Simulation summary

Y2Co3Ge5 in Ibam / DFT-r2SCAN / maximum atomic magnetic moment μ_max: 0.93 Bohr magnetons / Js: 0.06 T / spin polarization ratio at the Fermi energy (absolute value): 9 % / energy advantage of parallel spin alignment over the best alternative arrangement: 6 meV per magnetic atom